Relaxed structures from a DFT study of vanadium (V, which isn't a vacancy) on Ge's site in GeO2 (P42/mnm)

They can include metastable forms and reference structures, such as a clean host or a free molecule. Learned potentials proposed many of the starting structures, and made any amorphous part.

A periodic cell (Ge47O96V, charge +1), relaxed in r2SCAN:
144
Lattice="0 8.8232 8.6103 8.8232 0 -8.6103 0 8.8232 -8.6103" pbc="T T T"
O 7.47 7.471 -14.321
O 7.965 5.27 -12.914
V 6.618 6.619 -12.914
O 5.269 7.966 -12.914
O 7.975 9.684 -12.914
O 7.47 7.471 -11.507
Ge 4.4 8.836 -11.474
O 5.764 10.165 -11.483
O 7.472 11.883 -11.479
O 7.956 5.28 -10.057
O 5.279 7.957 -10.057
Ge 6.617 6.618 -10.017
O 3.561 9.675 -10.039
O 7.965 9.674 -10.049
Ge 6.615 11.032 -10.044
O 5.266 12.378 -10.044
O 7.966 14.092 -10.045
O 7.471 3.065 -8.61
Ge 4.41 4.411 -8.607
Ge 8.82 4.416 -8.603
O 5.761 5.762 -8.604
O 3.064 7.472 -8.61
O 7.474 7.475 -8.604
Ge 4.415 8.821 -8.603
O 5.764 10.171 -8.61
O 7.471 11.888 -8.608
Ge 8.82 13.239 -8.615
O 7.965 0.851 -7.169
Ge 6.615 2.208 -7.174
O 5.266 3.555 -7.174
O 3.554 5.267 -7.174
O 7.966 5.269 -7.173
Ge 2.207 6.616 -7.173
Ge 6.617 6.618 -7.163
O 0.85 7.966 -7.169
O 5.268 7.967 -7.173
O 3.556 9.68 -7.174
O 7.969 9.682 -7.174
Ge 2.206 11.03 -7.184
Ge 6.619 11.028 -7.174
O 5.269 12.386 -7.169
O 7.956 14.103 -7.161
Ge 6.617 15.441 -7.201
O 5.764 1.342 -5.735
O 3.06 3.061 -5.741
O 7.472 3.06 -5.739
Ge 4.411 4.412 -5.739
O 1.341 5.765 -5.735
O 5.761 5.762 -5.736
O 3.059 7.473 -5.739
O 7.473 7.475 -5.736
Ge 4.411 8.825 -5.738
Ge 0.03 8.855 -5.738
O 1.357 10.181 -5.742
O 5.763 10.177 -5.739
O 3.055 11.879 -5.742
O 7.47 11.895 -5.735
Ge 4.381 13.206 -5.738
O 5.764 14.589 -5.711
O 3.555 0.857 -4.304
Ge 2.206 2.207 -4.304
Ge 6.615 2.212 -4.304
O 0.856 3.556 -4.304
O 5.264 3.554 -4.304
O 3.553 5.265 -4.304
O 7.969 5.266 -4.304
Ge 2.211 6.616 -4.304
Ge 6.617 6.618 -4.304
O 0.859 7.976 -4.304
O 5.265 7.97 -4.304
O 3.553 9.683 -4.304
O 7.971 9.683 -4.304
Ge 2.206 11.03 -4.304
Ge 6.619 11.025 -4.304
O 0.858 12.377 -4.304
O 5.26 12.376 -4.304
O 3.552 14.084 -4.304
O 3.06 3.061 -2.867
Ge 0.012 4.401 -2.864
Ge 4.411 4.412 -2.869
O 1.341 5.765 -2.872
O 5.761 5.762 -2.871
O 3.059 7.473 -2.868
O 7.473 7.475 -2.871
Ge 4.411 8.825 -2.87
Ge 0.031 8.855 -2.869
O 1.357 10.181 -2.866
O 5.763 10.177 -2.868
O 3.055 11.879 -2.866
O 7.47 11.895 -2.872
Ge 0 13.235 -2.87
Ge 4.381 13.206 -2.869
O 1.353 14.587 -2.868
O 5.764 14.589 -2.897
O 3.071 16.295 -2.872
Ge 2.206 2.207 -1.435
O 0.851 3.562 -1.429
O 3.554 5.267 -1.434
Ge 2.207 6.616 -1.434
Ge 6.617 6.618 -1.445
O 0.85 7.966 -1.439
O 5.268 7.968 -1.435
O 3.556 9.68 -1.434
O 7.969 9.682 -1.434
Ge 2.206 11.03 -1.424
Ge 6.619 11.028 -1.434
O 0.856 12.38 -1.434
O 5.269 12.386 -1.439
O 3.562 14.094 -1.438
Ge 2.204 15.443 -1.434
O 0.857 16.793 -1.434
Ge 0.001 0.002 0
O 1.35 1.351 -0.001
O 3.061 3.062 -0.001
Ge 4.41 4.411 0
O 1.347 5.765 0
O 5.761 5.762 -0.004
O 3.064 7.472 0.003
O 7.474 7.475 -0.004
Ge 0.001 8.825 0.003
Ge 4.415 8.821 -0.004
O 1.35 10.174 0.003
O 5.764 10.171 0.003
O 3.061 11.886 0.003
O 1.347 14.588 0.003
O 0.856 3.557 1.436
O 3.562 5.27 1.441
Ge 2.204 6.62 1.437
O 0.857 7.97 1.437
O 5.279 7.957 1.449
O 3.561 9.675 1.431
Ge 2.206 11.03 1.438
O 0.851 12.385 1.431
Ge 0 4.412 2.873
O 1.353 5.764 2.871
O 3.071 7.471 2.875
Ge 0 8.824 2.872
Ge 4.4 8.836 2.866
O 1.351 10.176 2.87
Ge 0.012 13.224 2.866
Ge 2.201 6.62 4.307
O 0.858 7.972 4.307
Ge 0 8.824 5.741
O 1.351 10.176 5.743

A periodic cell (Ge47O96V, net moment 1 μB), relaxed in r2SCAN:
144
Lattice="0 8.8232 8.6103 8.8232 0 -8.6103 0 8.8232 -8.6103" pbc="T T T"
O 7.474 7.472 -14.35
O 7.965 5.267 -12.912
Ge 6.616 6.619 -12.915
O 5.273 7.972 -12.92
O 7.967 9.679 -12.914
Ge 8.821 4.411 -11.478
O 7.47 7.473 -11.479
Ge 4.411 8.823 -11.484
Ge 8.822 8.824 -11.479
O 5.761 10.174 -11.479
O 7.472 11.885 -11.479
O 7.964 5.267 -10.044
Ge 6.615 6.62 -10.044
O 5.262 7.966 -10.044
O 3.553 9.674 -10.044
O 7.967 9.679 -10.044
Ge 6.617 11.029 -10.044
O 5.267 12.379 -10.044
O 7.972 14.093 -10.044
Ge 8.815 0.008 -8.605
O 7.472 3.061 -8.608
Ge 4.418 4.405 -8.605
Ge 8.821 4.411 -8.61
O 5.757 5.764 -8.61
O 3.068 7.48 -8.575
O 7.471 7.473 -8.61
Ge 4.411 8.823 -8.604
Ge 8.822 8.824 -8.61
O 1.351 10.17 -8.61
O 5.761 10.174 -8.609
O 7.472 11.885 -8.609
O 7.477 16.295 -8.61
O 7.965 0.858 -7.172
Ge 6.617 2.206 -7.173
O 5.268 3.555 -7.172
O 3.558 5.265 -7.173
O 7.965 5.267 -7.177
Ge 2.205 6.618 -7.159
Ge 6.616 6.619 -7.173
O 0.853 7.97 -7.173
O 5.273 7.972 -7.168
O 3.56 9.686 -7.168
O 7.967 9.679 -7.174
Ge 2.206 11.029 -7.173
Ge 6.617 11.029 -7.174
O 5.267 12.38 -7.174
O 7.96 14.087 -7.168
Ge 6.617 15.44 -7.173
O 5.762 1.351 -5.74
O 3.059 3.063 -5.739
O 7.472 3.061 -5.74
Ge 4.41 4.413 -5.737
Ge 8.822 4.411 -5.742
O 1.349 5.762 -5.727
O 5.76 5.764 -5.739
O 3.061 7.474 -5.727
O 7.474 7.472 -5.739
Ge 0 8.823 -5.737
Ge 4.412 8.824 -5.736
O 1.351 10.172 -5.739
O 5.762 10.175 -5.738
O 3.059 11.887 -5.739
O 7.472 11.884 -5.738
Ge 4.41 13.236 -5.741
Ge 8.822 13.234 -5.736
O 5.76 14.587 -5.739
O 3.559 0.863 -4.31
Ge 2.206 2.206 -4.305
Ge 6.617 2.206 -4.304
O 0.854 3.554 -4.301
O 5.267 3.556 -4.304
O 3.556 5.267 -4.301
O 7.96 5.263 -4.31
Ge 2.205 6.618 -4.297
Ge 6.617 6.616 -4.305
O 0.854 7.969 -4.301
O 5.269 7.969 -4.301
O 3.556 9.682 -4.301
O 7.965 9.681 -4.306
Ge 2.204 11.03 -4.305
Ge 6.617 11.029 -4.305
O 0.851 12.373 -4.31
O 5.268 12.378 -4.306
O 3.558 14.088 -4.305
O 3.06 3.06 -2.868
Ge 4.412 4.411 -2.868
O 1.349 5.762 -2.866
O 5.763 5.763 -2.868
O 3.061 7.474 -2.866
O 7.477 7.472 -2.868
Ge 4.412 8.825 -2.868
Ge 8.815 8.831 -2.873
O 1.35 10.176 -2.868
O 5.761 10.174 -2.87
O 3.059 11.889 -2.868
O 7.472 11.885 -2.87
Ge 0 13.236 -2.874
Ge 4.418 13.228 -2.873
O 1.343 14.579 -2.903
O 5.757 14.587 -2.868
O 3.068 16.303 -2.903
Ge 2.207 2.204 -1.434
O 0.854 3.554 -1.434
O 3.556 5.267 -1.434
Ge 2.205 6.618 -1.434
Ge 6.619 6.616 -1.434
O 0.854 7.969 -1.434
O 5.269 7.969 -1.434
O 3.556 9.682 -1.434
O 7.962 9.684 -1.434
Ge 2.203 11.031 -1.434
Ge 6.617 11.029 -1.434
O 0.857 12.384 -1.434
O 5.271 12.375 -1.434
O 3.561 14.085 -1.434
V 2.205 15.441 -1.434
O 0.85 16.797 -1.434
O 3.06 3.06 0.001
Ge 4.412 4.411 0.001
O 1.349 5.762 -0.002
O 5.763 5.763 0.001
O 3.061 7.474 -0.002
Ge 4.412 8.825 0
O 1.35 10.176 0.001
O 5.761 10.174 0.002
O 3.059 11.889 0
Ge 0 13.236 0.006
O 1.343 14.579 0.035
O 0.854 3.554 1.434
O 3.556 5.267 1.433
Ge 2.205 6.618 1.429
O 0.854 7.969 1.433
O 5.269 7.969 1.434
O 3.556 9.681 1.434
Ge 2.204 11.03 1.437
O 0.851 12.373 1.442
O 1.349 5.762 2.859
O 3.061 7.474 2.859
Ge 0 8.823 2.869
Ge 4.412 8.824 2.868
O 1.351 10.172 2.872
Ge 2.205 6.618 4.291
O 0.853 7.971 4.305
O 1.351 10.17 5.742

A periodic cell (Ge47O96V, charge -1, net moment 2 μB), relaxed in r2SCAN:
144
Lattice="0 8.8232 8.6103 8.8232 0 -8.6103 0 8.8232 -8.6103" pbc="T T T"
O 7.476 7.47 -14.351
O 7.966 5.269 -12.911
Ge 6.616 6.622 -12.916
O 5.292 7.984 -12.93
O 7.967 9.679 -12.917
Ge 6.617 11.029 -12.912
Ge 8.82 4.41 -11.478
O 7.475 7.475 -11.478
Ge 4.394 8.807 -11.491
Ge 8.822 8.824 -11.48
O 5.76 10.172 -11.479
O 7.474 11.886 -11.479
O 7.967 5.269 -10.044
Ge 6.61 6.623 -10.044
O 5.263 7.967 -10.044
O 3.554 9.676 -10.044
O 7.968 9.678 -10.044
Ge 6.617 11.029 -10.044
O 5.266 12.381 -10.044
O 7.97 14.092 -10.044
O 7.474 3.064 -8.605
Ge 8.82 4.41 -8.611
O 5.768 5.764 -8.606
O 7.475 7.475 -8.61
Ge 4.394 8.807 -8.597
Ge 8.822 8.824 -8.609
O 5.76 10.172 -8.61
O 7.474 11.886 -8.61
Ge 4.412 13.235 -8.609
O 3.088 7.5 -8.525
O 7.963 0.86 -7.176
Ge 6.617 2.206 -7.174
O 5.27 3.552 -7.176
O 3.565 5.258 -7.169
O 7.966 5.269 -7.177
Ge 2.205 6.618 -7.175
Ge 6.616 6.622 -7.173
O 0.845 7.978 -7.169
O 5.292 7.984 -7.158
O 3.572 9.705 -7.158
O 7.967 9.679 -7.172
Ge 2.21 11.029 -7.173
Ge 6.617 11.029 -7.177
O 5.266 12.38 -7.172
O 7.942 14.074 -7.158
Ge 6.617 15.436 -7.173
O 5.763 1.352 -5.743
O 3.058 3.065 -5.741
O 7.47 3.06 -5.743
Ge 4.41 4.412 -5.743
O 1.349 5.762 -5.723
O 5.758 5.765 -5.741
O 3.061 7.474 -5.723
O 7.476 7.47 -5.737
Ge 0 8.823 -5.743
Ge 4.411 8.823 -5.735
O 1.353 10.17 -5.741
O 5.763 10.176 -5.736
O 3.058 11.888 -5.737
O 7.47 11.883 -5.736
Ge 4.411 13.236 -5.735
O 5.758 14.588 -5.737
O 3.572 0.881 -4.32
Ge 2.21 2.206 -4.305
O 0.856 3.556 -4.301
O 5.266 3.557 -4.306
O 3.557 5.266 -4.301
O 7.942 5.251 -4.32
Ge 2.205 6.618 -4.302
Ge 6.617 6.613 -4.305
O 0.853 7.969 -4.301
O 5.267 7.967 -4.301
O 3.554 9.68 -4.301
O 7.963 9.683 -4.302
Ge 2.2 11.03 -4.305
Ge 6.617 11.029 -4.304
O 0.838 12.354 -4.32
O 5.271 12.376 -4.302
O 3.565 14.081 -4.309
O 1.323 14.558 -2.954
O 3.088 16.323 -2.954
O 3.062 3.064 -2.868
Ge 4.412 4.411 -2.869
O 1.35 5.762 -2.866
O 5.759 5.76 -2.868
O 3.061 7.473 -2.866
O 7.465 7.472 -2.872
Ge 4.413 8.826 -2.868
Ge 8.818 8.828 -2.865
O 1.348 10.171 -2.868
O 5.759 10.172 -2.873
O 3.059 11.878 -2.872
O 7.474 11.887 -2.873
Ge 4.415 13.231 -2.865
Ge 0.016 13.252 -2.881
O 5.768 14.587 -2.872
Ge 2.211 2.199 -1.434
O 0.856 3.556 -1.434
O 3.555 5.268 -1.434
Ge 2.205 6.618 -1.434
Ge 6.624 6.612 -1.434
O 0.855 7.968 -1.434
O 5.267 7.966 -1.434
O 3.554 9.679 -1.434
O 7.946 9.7 -1.434
Ge 2.199 11.037 -1.434
Ge 6.617 11.029 -1.434
O 0.856 12.383 -1.434
O 5.288 12.359 -1.434
O 3.592 14.055 -1.434
V 2.205 15.441 -1.434
O 0.819 16.827 -1.434
O 1.351 1.358 0.004
O 3.062 3.064 0
O 1.35 5.762 -0.002
O 5.759 5.76 0
O 3.061 7.473 -0.002
O 7.465 7.472 0.004
Ge 4.413 8.826 0
Ge 8.818 8.828 -0.003
O 1.348 10.171 0
O 5.759 10.172 0.005
O 3.059 11.878 0.004
Ge 4.415 13.231 -0.003
Ge 0.016 13.252 0.013
O 1.323 14.559 0.086
O 0.856 3.556 1.433
O 3.557 5.266 1.433
Ge 2.205 6.618 1.434
O 0.853 7.969 1.433
O 5.267 7.967 1.433
O 3.554 9.68 1.433
Ge 2.2 11.03 1.438
O 0.838 12.354 1.452
Ge 0 4.412 2.867
O 1.349 5.762 2.855
O 3.061 7.474 2.855
Ge 0 8.823 2.875
Ge 4.411 8.823 2.867
O 1.353 10.17 2.873
Ge 0 13.235 2.876
Ge 2.205 6.618 4.307
O 0.845 7.977 4.301
O 1.351 10.181 5.738
